Calculated properties

Task: estimate the rev-vdW-DF2 result for Nb2S3Se3V (P3m1) (using the TaNb2S3Se3 cell parameters).
Answer: net magnetic moment μ 0.1 μB/atom

Q: What does LDA (VWN) give for MnRh3O8 (R-3m)?
A: The net magnetic moment μ is 0.2 μB/atom.

Q: What does DFT-r2SCAN give for In12Mn (Im-3) (1 GPa)?
A: The net magnetic moment μ is 0.3 μB/atom.

Q: What does DFT (LDA) give for CoFeMn2Ni2 (P3m1)?
A: The net magnetic moment μ is 2.0 μB/atom.

Task: estimate the DFT-HSE06 result for FHNiO (R3m) (moments aligned ↑↑↓↓).
Answer: net magnetic moment μ 0.0 μB/atom

Task: estimate the DFT (LDA) result for Mo3S5Te3Zr (P3m1).
Answer: net magnetic moment μ 0.0 μB/atom

Task: estimate the PBEsol+SOC result for CrNiF6 (R-3).
Answer: net magnetic moment μ 0.0 μB/atom

Q: What does DFT-HSE06 give for MgMn2Cl6 (C2/m) (remark: not the ground state)?
A: The net magnetic moment μ is 1.1 μB/atom.

Task: estimate the DFT-r2SCAN result for FeNi4Pd4 (C2/m).
Answer: net magnetic moment μ 0.9 μB/atom

Q: What does DFT-PBEsol give for BaCuTiH6 (F-43m) (-0.5% uniaxial strain along [111]) (remark: doubtful: the cells may differ in a second way, such as a distortion that only some of them made, so their differences needn't come from the stated change)?
A: The net magnetic moment μ is 0.1 μB/atom.

Task: estimate the OFR2 result for Br6KRe (R-3) (-3% (0001) biaxial strain).
Answer: net magnetic moment μ 0.2 μB/atom

Q: What does BEEF-vdW give for MnS4Sn (P2/m) (magnetic moments reversed on every other (100) plane)?
A: The net magnetic moment μ is 0.0 μB/atom.

Q: What does mBEEF give for Ag2Au5Mn (I4/mmm)?
A: The net magnetic moment μ is 0.6 μB/atom.

Q: What does DFT-PBEsol give for Co4Ta2W3 (P-3m1) (using the Ta2W3Mo4 cell parameters)?
A: The net magnetic moment μ is 0.8 μB/atom.

Task: estimate the BEEF-vdW result for BaO6RhSc (P-31c) (-3% (0001) biaxial strain).
Answer: net magnetic moment μ 0.2 μB/atom

Task: estimate the DFT-HSE06 result for Ga4MnO8Zn (F-43m) (+2% (111) biaxial strain).
Answer: net magnetic moment μ 0.4 μB/atom

Q: What does SCAN give for Co3Ge2SiTi3 (P-62m)?
A: The net magnetic moment μ is 0.2 μB/atom.

Task: estimate the DFT-PBEsol result for CrMg2N4Ta (P2/m) (uniaxial strain ∥ [100]: +0.75%).
Answer: net magnetic moment μ 0.0 μB/atom

Q: What does DFT-PBEsol give for Ag2Cr3S8Ta (R-3m) (magnetic ordering: UUD)?
A: The net magnetic moment μ is 0.2 μB/atom.

Q: What does DFT-HSE06 give for Ag6Co3Cu6Ru (Pm)?
A: The net magnetic moment μ is 0.5 μB/atom.

Q: What does r2SCAN+rVV10 give for GaMn2Zn5 (Pbam)?
A: The net magnetic moment μ is 0.8 μB/atom.

Task: estimate the DFT-PBEsol result for CoPt6Rh2Sc3 (C2/m) (-3.6% (001) biaxial strain).
Answer: net magnetic moment μ 0.1 μB/atom

Q: What does BEEF-vdW give for α-oxygen (O) (uniaxial strain ∥ [010]: +2%) (remark: doubtful: a reported test of magnetic order or of stability may not show what is said of it)?
A: The net magnetic moment μ is 1.0 μB/atom.

Q: What does vdW-DF-cx give for CoF6Sn (I4/m) (magnetic moments reversed on every other (101) plane)?
A: The net magnetic moment μ is 0.0 μB/atom.

Q: What does DFT-HSE06 give for ordered MnS0.5Te0.5 (I-42d) (remark: not the ground state)?
A: The net magnetic moment μ is 2.5 μB/atom.

Task: estimate the DFT-HSE06 result for CrInTe4 (P2/m) (uniaxial strain ∥ [010]: -1.5%).
Answer: net magnetic moment μ 0.0 μB/atom

Q: What does v2-sregTM give for CsEuTe2 (P63/mmc) (+1.2% uniaxial strain along [0001])?
A: The net magnetic moment μ is 1.5 μB/atom.

Q: What does PBEsol+SOC give for BaNiP2V (I-4m2) (-2% (001) biaxial strain)?
A: The net magnetic moment μ is 0.2 μB/atom.

Q: What does rSCAN give for Cs4RuO4 (C2/m)?
A: The net magnetic moment μ is 0.2 μB/atom.

Q: What does DFT-HSE06 give for KFeSe2 (C2/c) (+1.5% biaxial strain in the (001) plane, other dimensions held)?
A: The net magnetic moment μ is 0.0 μB/atom.

Task: estimate the M06-SX result for BaIrK2O4 (I-4m2).
Answer: net magnetic moment μ 0.0 μB/atom

Task: estimate the DFT (LDA) result for Cl6Mn2Pb (P-31m) (uniaxial strain ∥ [0001]: -1%).
Answer: net magnetic moment μ 1.1 μB/atom